formula & symmetry & theory & total magnetic moment per atom [Bohr magnetons per atom] \\
\hline
PdBi2 & I4/mmm & r²SCAN & 0.00 \\
BaCuFeO₃ & P4/nmm & r2SCAN+U & 0.00 \\